DFT results

BEEF-vdW predicts that Hf4Sn2Bi5Sb [Fmm2] has a cell volume per atom of 26.3 Å³/atom.